Simulation summary

crystal & system & functional & remark & spin-only total magnetic moment of the supercell, charge state -1 [Bohr magnetons] & nearest-neighbor distance of the C atom, to O, charge state -1 [Å] & partial charge of the carbon atom from intrinsic atomic orbitals, charge state -1 [e] & maximum Hirshfeld spin moment on a single atom (C), charge state -1 [Bohr magnetons] \\
\hline
interstitial C near SiO$_2$ on the (0001) and (000-1) faces of 4H-SiC & 3.3 Å into the amorphous SiO2 from interface 1, the Si face, (0001), of 4H-SiC against SiO2, bonded to 1 O + 1 Si at charge +2, bonded to 1 O + 2 Si at charge -2 & DFT-HSE06 & one site in one model & 1 & 1.34 & -0.47 & 0.50 \\